| compound | case | method | remark | Bader charge of Ge with the core hole (hole charge included) [e] |
|---|---|---|---|---|
| adsorbate-free Ge(100) with buckled Ge-Ge dimers in a p(2×2) arrangement | surface Ge atom (bonded to 2 Ge, and to O of the adsorbate; 0.8 Å below the adsorbate-free surface's top heavy atom) beside adsorbed atomic O, 0.78 nm⁻² coverage | r2SCAN on r2SCAN+rVV10 geometries | a bond of the surface opens; less sure, as electrons probably drifted into a level that the hole pulls down | 0.56 |